* TiN(100) (clean surface), reaction Ru(tmm)(CO)3 → Ru(tmm)(CO)2* + CO* (Ru(tmm)(CO)3 = tricarbonyl(trimethylenemethane)ruthenium) at a full inhibitor layer of acetylacetone (enol) (bound by Hacac → C5H7O2* + ½ H2; 3.4 per nm²), cell footprint 1.78 nm², gas pressure set to 10 Pa: transition-state theory on r2SCAN+rVV10 (remark: not checked against measurements; from a constrained structure, not a true saddle; with estimated vibrations) log10 of the reaction probability per collision (250 °C) -32.9
* exchange reaction WF6(g) + AlH3(g) → WHF5(g) + AlH2F(g): transition-state theory with Eckart tunneling on ωB97M-V//ωB97X-D3(BJ) (remark: not checked against measurements; overstated, as the saddle lies below the reactants; the pair may be trapped as a complex) log10 of the reaction probability per collision (100 °C, high-pressure limit) -3.8, log10 of the reaction probability per collision (200 °C, high-pressure limit) -3.7, log10 of the reaction probability per collision (300 °C, high-pressure limit) -3.5, log10 of the reaction probability per collision (400 °C, high-pressure limit) -3.5